Calculated properties

ZnO (space group P6_3mc) doped with 8.8×10²⁰ cm⁻³ of Mo replacing 2.08% of the Zn atoms, periodic neutral impurities, r2SCAN lattice of the undoped host, spin-orbit coupling neglected
functional: LAK on r²SCAN geometries
remark: not checked against measurements
computed mean energy of the majority-spin Mo d level in the gap (above the valence band edge): 0.77 eV
computed bottom of the majority-spin Mo d level in the gap (above the valence band edge): 0.77 eV
computed top of the majority-spin Mo d level in the gap (above the valence band edge): 0.770 eV
filling of the majority-spin Mo d level in the gap: 100 %
share on Mo of the majority-spin Mo d level in the gap: 67 %